DFT results

## C₂H₆ on rutile-phase SnO₂(110) bearing 4.7 singly coordinated OH and 4.7 bridging OH per nm², associative (non-dissociative) adsorption at 0.78 nm⁻²
rev-vdW-DF2//r2SCAN+rVV10 results
remark: not checked against measurements; depends on the slab's thickness
adsorption energy, negative when adsorption is favourable: -0.20 eV

## amorphous indium-gallium oxide (3:1 In:Ga), O atom (bonded to 3 In; 3.06 Å from the defect) at interstitial H (charge -1; as a hydroxyl; nearest metals Ga at 2.3 Å, In at 2.6 Å, In at 2.8 Å, Ga at 3.0 Å and In at 3.3 Å)
r2SCAN meta-GGA results
remark: such values missed their lab check; a learned potential made the glass; the structure isn't a minimum in HSE06; it may ionize in a larger cell; metals trap two of the electrons, and in HSE06 such forms are almost never as stable as charge +1; includes a lasting rearrangement of the glass
C_Q(¹⁷O): 3.52 MHz
quadrupole asymmetry parameter η: 0.41

## the reaction N2H4* → 2 NH2* on Ru(0001) precovered with 5.9 O per nm², 1.02 nm² cell
harmonic transition-state theory on rev-vdW-DF2 results
remark: this method missed its lab check on clean surfaces' barriers; any barrier to entering the layer is left out
log10 γ (reaction probability per gas-phase collision with the surface, no blocking by the layer, 300 °C): 0.0

## monoclinic HfO2 (P21/c), La on Hf's site next to W on Hf's site, charge -1, spin 1, about C1 symmetry, nucleus: La with 7 O at 2.24 to 2.45 Å, part of the defect, 3.36 Å from the atom with the most spin
HSE06 hybrid DFT results
remark: hardly checked against measurements for such a metal; the isotropic part lacks core polarization
¹³⁹La Fermi contact hyperfine coupling: 4.72 MHz
anisotropic HF constant b of ¹³⁹La (defined by A∥ = a + 2b): 0.56 MHz

## amorphous HfO2 on amorphous Al2O3, Hf atom (bonded to 1 H at 1.90 Å and 7 O at 2.00 to 2.73 Å; bonded to the added H; 1.1 Å into the amorphous HfO2 from the interface) at interstitial H (charge -1; 0.2 Å into the amorphous HfO2 from the interface) in a stack
HSE06 hybrid DFT results
remark: one small model of the interface; includes a wider rearrangement of the stack
hafnium partial atomic charge (IAO scheme, ground state): 1.46 e

## fluorinated w-ZnO(10-10), 11.9 F nm⁻², Ga atom (in C2H6Ga; bonded to 2 C, and to F and O of the surface) of reacted GaMe3 (split into C2H6Ga (on F and O) and CH3 (on Zn)), 0.75 nm⁻² coverage
r2SCAN+rVV10 results
remark: the surface is metastable, as it has a lower form; other products may be lower
shortest Ga–C bond length: 1.94 Å
longest Ga–C bond length: 1.95 Å
interatomic distance of the Ga-F bond (adsorbate to substrate): 1.95 Å
interatomic distance of the Ga-O bond (adsorbate to substrate): 2.03 Å
vertical distance above the highest heavy atom of the adsorbate-free surface: 0.3 Å

## monoclinic ZrO2 (P21/c), C on O's site next to Ca on Zr's site, charge +4, at a 3-fold site of O, C1 symmetry, local vibrational mode: the 2nd highest of 4
HSE06 at r2SCAN's lattice results
remark: its lab check passed, but had no case like this
harmonic wavenumber: 1501 1/cm

## vacancy-compensated Y-doped HfO₂ (monoclinic, P21/c) with 12.5% Y on cation sites and 3.12% vacancies on O sites, coherent with the (001) plane of the polar phase at +2% biaxial strain, in its own most stable orientation, one SQS supercell (Hf₂₈Y₄O₆₂)
HSE06 on r2SCAN+rVV10 geometries results
remark: not checked against measurements
top of the occupied states relative to that of the polar orthorhombic Pca2_1 film, anion-aligned: 0.04 eV
conduction band minimum relative to that of the polar Pca21 film (aligned at the anions): -0.05 eV

## Aurivillius-phase strontium bismuth tantalate (Cmc2₁), iridium atom occupying a bismuth lattice site
HSE06 hybrid DFT results
remark: spin-orbit coupling matters here, and is left out; less sure for a partly filled d or f shell; the carriers may be the host's own; a charge may not be stable; the host's gap is unsure
charge-state transition level (4+/3+) referenced to the VBM: 0.73 eV
charge-state transition level (4+/3+) under the CBM: 3.03 eV

## initially bare Rh(111), after adsorbing 5.4 O per nm², 0.75 nm² cell
r2SCAN+rVV10 results
remark: from a provisional projection; r2SCAN+rVV10's magnetism here may be an artefact
pre-modification mean ICOHP of the Rh-Rh back bonds that survive, at surface Rh that becomes bonded to 1 added O: -1.27 eV
average back-bond ICOHP to Rh after surface modification (unbroken bonds, surface Rh with 1 added O): -1.12 eV

## ordered In₀.₅Al₀.₅P (P-4m2), copper atom occupying an aluminum lattice site
HSE06 hybrid DFT results
minimum Cu–P interatomic distance in charge state 0: 2.30 Å
Cu dopant offset from the lattice site at q = 0: 0.09 Å
minimum Cu–P interatomic distance in charge state -1: 2.34 Å
Cu dopant offset from the lattice site at q = -1: 0.01 Å
minimum Cu–P interatomic distance in charge state -2: 2.33 Å
Cu dopant offset from the lattice site at q = -2: 0.00 Å

## amorphous Ga-Zn oxide (Ga:Zn = 1:1), Ga atom (with a share of the trapped electrons; neighbours O at 1.87, 1.88 and 2.10 Å; nearest metal Zn at 2.62 Å; 1.49 Å from the defect) at an O vacancy (charge 0; the missing O was bonded to 1 Ga and 2 Zn; nearest metals Ga at 1.5 Å, Zn at 1.6 Å, Zn at 1.8 Å, Zn at 2.9 Å and Zn at 3.8 Å)
r2SCAN meta-GGA results
remark: such values missed their lab check; a learned potential made the glass; the sign means little, as η is near 1
⁷¹Ga QCC (C_Q): 28.2 MHz
quadrupole asymmetry parameter η: 0.99

## Ag (silver) (Fm-3m), titanium on a lattice site
RPBE on r2SCAN geometries results
remark: not checked against measurements
solution energy of Ti relative to bulk Ti: 0.67 eV

## rock-salt GaN co-doped with 4.17 at.% Be and 4.17 at.% Zr (cation basis), σ = 0, single SQS configuration, Ga₄₄Be₂Zr₂N₄₈
r2SCAN+rVV10 results
mean net Bader charge of Ga: 1.75 e
mean net Bader charge of Zr: 2.42 e
mean net Bader charge of Be: 1.73 e
mean net Bader charge of N: -1.78 e

## the reaction AlH(CH3)2* → AlH(CH3)* + CH3* on Al-terminated RuAl(100) precovered with 13.0 F per nm², 1.07 nm² cell
rev-vdW-DF2 results
remark: this method missed its lab check on clean surfaces' barriers; a bond is so stretched that an adsorbate may be little more than its pieces; the layer rearranges into a higher form than its reference, and a lower one may exist; the surface itself rearranges; the barrier may be too high, as the path starts above the reactants' lowest state; the saddle has no imaginary mode on a rigid slab; the saddle is mainly another motion than the bond's breaking
reverse activation barrier from the separately adsorbed products: 3.05 eV

## bare Mo(110), ordered monolayer of the carboxylic acid C8H8O2 (R-COOH → RCOO* + ½ H2, R = benzyl), 4.77 molecules per nm², 2 per cell
optB88-vdW on rev-vdW-DF2 geometries results
remark: not checked against measurements; a carboxylate has bent over, and binds through its carbon too
SAM formation energy per molecule vs the unfunctionalized surface and gas-phase precursor (negative if exothermic): -2.85 eV

## amorphous indium-zinc oxide (2:1 In:Zn), O atom (bonded to 2 In and 1 Zn; 3.02 Å from the defect) at interstitial H (charge -1; as H on metal; nearest metals Zn at 1.7 Å, In at 2.1 Å, In at 3.0 Å, Zn at 3.3 Å and In at 3.9 Å)
HSE06 on r2SCAN geometries results
remark: such values missed their lab check; a learned potential made the glass; usually not the lowest form at this charge
C_Q(¹⁷O): 5.33 MHz

## the reaction Ni(CH2CHCH2)2* → Ni(CH2CHCH2)(CH2CHCH)* + H* on Al/Ni-terminated NiAl(110) precovered with 2.1 CH2CHCH2 per nm², 0.94 nm² cell
harmonic transition-state theory on optB88-vdW//rev-vdW-DF2 results
remark: the same calculation in rev-vdW-DF2 missed its lab check on clean surfaces' barriers; any barrier to entering the layer is left out; may be too fast, as any rise to the separated fragments isn't counted
log10 γ (reaction probability per gas-phase collision with the surface, no blocking by the layer, 300 °C): -1.5

## tetragonal P4mm PbTiO₃ (001) grown on a SrO-terminated SrRuO₃(001) bottom electrode and capped with an Ir(001) top electrode, in short circuit, 17 cation planes, TiO₂-terminated, cubic perovskite SrRuO₃ and fcc Ir electrodes strained to the film, abrupt single-domain model, P down after spontaneous switching from P up
r2SCAN+rVV10 results
remark: not checked against measurements
ε_zz at the film center (relative to bulk at the same in-plane lattice): -1.9 %
bulk ⟨Δz⟩ (mean out-of-plane polar cation–anion offset): 0.41 Å

## a-In–Ga–Zn–O with cation ratio In:Ga:Zn = 3:2:1, O atom (bonded to 4 In; 3.83 Å from the defect) at interstitial H (charge -1; as a hydroxyl; nearest metals Ga at 2.3 Å, In at 2.3 Å, In at 2.6 Å, In at 2.9 Å and Ga at 2.9 Å)
r2SCAN meta-GGA results
remark: not checked against measurements; a learned potential made the glass; it may ionize in a larger cell; metals trap two of the electrons, and in HSE06 such forms are almost never as stable as charge +1; without the cell's charged background, about 0.2 eV higher per unit of positive charge; with the core hole its sign may differ
ΔE_B(O 1s, initial state) with respect to the pristine-film O average: -0.29 eV
change in the atom's initial-state O 1s binding energy on introducing the defect: -0.23 eV

## h-boron nitride, complex of antisite boron on the nitrogen sublattice and a beryllium atom occupying a boron lattice site, at the measured lattice, charge 0, spin 1/2, about Cs symmetry, nucleus: N with 3 B at 1.45 to 1.47 Å, 2.51 Å from the atom with the most spin, mean of 2 alike
DD-PBE0 on HSE06 geometries results
a_iso(¹⁴N): 0.04 MHz
dipolar hyperfine coupling T of ¹⁴N (A∥ = A_iso + 2T): 1.01 MHz
atomic spin population (Voronoi partitioning): 0.016 electrons

## Ta₂C (tantalum hemicarbide) (P-3m1), vacancy-mediated rhenium diffusion, substitutional on the Ta site, paired with V_Ta
PBEsol on r2SCAN geometries results
remark: the same calculation in r2SCAN missed its lab check; a structure wasn't relaxed in its final electronic state
diffusion activation energy at constant vacancy concentration: 3.89 eV

## amorphous Al3O3N, reaction Al-O + H2 → Al-H + H-O of one molecule with one Al-O bond, at one 1.79 Å bond picked as typical, with the attacked Al bonded to 2 O and 2 N, and the leaving O to 3 Al at angles of 119° and 139° to the bond
transition-state theory on r2SCAN+rVV10 results
remark: not checked against measurements; a learned potential made the glass; other bonds change too; may be several orders of magnitude too high; the search is unsure in glasses with a metal; includes the molecule's move from another atom, where it may react more easily; rough, as the saddle's unstable mode wasn't resolved; the attacked bond doesn't fully break; no tunnelling or back reaction
log₁₀ of the elementary-step rate constant in s⁻¹ once the molecule has reached the bond, at 25 °C: -14.4

## alpha-quartz SiO2 (P3221), Zr on Si's site next to interstitial O, net spin 1 μB at charge +1 and 0 μB at charge 0
HISS results
remark: it has rearranged away from the named sites; one vibration describes it poorly; such values missed their lab check
Huang-Rhys parameter for charge state +1, from the relaxed geometry of charge state 0: 75
effective phonon energy ħΩ in charge state +1, along the +1/0 configuration coordinate: 25 meV
Huang-Rhys parameter for charge state 0, from the relaxed geometry of charge state +1: 110
effective phonon energy ħΩ in charge state 0, along the +1/0 configuration coordinate: 26 meV
0 K emission peak width (FWHM) for capture of a CBM electron by the +1 charge state: 0.51 eV